Benchmark for PuAsTe (P4/nmm)

Lattice constant a. Calculations give 4.07 Å with GGA-PBEsol. Measurements give 4.266 Å (ZrSiS type).

Lattice constant c. Calculations give 8.656 Å with GGA-PBEsol. Measurements give 9.067 Å (ZrSiS type).